DFT results

| formula | space group | system | theory | principal ¹⁷O hyperfine value (smallest in size) [MHz] | principal ¹⁷O hyperfine value (middle in size) [MHz] | principal ¹⁷O hyperfine value (largest in size) [MHz] | core-polarization part of the isotropic ¹⁷O hyperfine coupling [MHz] |
|---|---|---|---|---|---|---|---|
| α-Al2O3 | R-3c | C(O)-Hf(Al) pair, charge 0, spin 1/2, about C1 symmetry, nucleus: O with 4 Al at 1.85 to 2.01 Å, 2.67 Å from the atom with the most spin | HSE06 | -7.76 | -7.77 | -22.9 | 3.78 |